crystal  symmetry  functional  result
Zr2ZnAl  I4/mmm, no. 139  AM05  heat of formation -0.36 eV per atom
RuAl2  I4/mmm, no. 139  DFT-HSE06  atomic volume 13.6 Å^3/atom
Zr2Co3Al  R-3m, no. 166  DFT-HSE06  heat of formation -0.09 eV per atom
Ag2B2TeSe3  C2, no. 5  DFT-HSE06  atomic volume 20.2 Å^3/atom
Mo3TiC2Sn2  P3m1  DFT-HSE06  theoretical band gap 0.00 eV
HfIr2In  P4/mmm, no. 123  TPSS  mean density of states in a window of roughly ±0.2 eV centred on EF 0.329 states/eV per atom; ⟨vF⟩ 6.057 10⁵ m/s
Sc2BiAsO6  R3m, no. 160  DFT-PBEsol  frequency of the lowest Γ-point optical mode (negative values denote imaginary frequencies) -39.08 cm-1; ⟨ε∞⟩ 4.617; orientationally averaged refractive index in the long-wavelength limit 2.149
ZrHf2O6  Cm, no. 8  DFT-HSE06  theoretical band gap 5.66 eV